Computed values

* Mg8MoCd7AlSn15As32 (P-4), (110) surface: r2SCAN+rVV10 surface energy 0.72 J/m²
* NiAs-type NiSb(101̄2) surface, non-spin-polarized: PBEsol surface energy 1.12 J/m²
* Sc₂Zr₃CoNi₄Sn₅(201) surface (C2, No. 5): r²SCAN surface energy 1.63 J/m²
* GeS₂(101) surface (I4₁/a, No. 88): r²SCAN surface energy 0.11 J/m²
* Cr₂NbO₆(110) surface (P4₂/mnm, No. 136): r²SCAN surface energy 1.00 J/m²
* Sc₄Zr₂Ti₃Al₁₉(113) surface (P4/mmm, No. 123): r2SCAN+rVV10 surface energy 1.81 J/m²
* Cs3As (P63cm), (11-22) surface: r2SCAN+rVV10 (remark: may be polar) surface energy 0.32 J/m²
* OsIrSiP7 (Pc), (100) surface: r²SCAN (remark: may be polar) surface energy 1.47 J/m²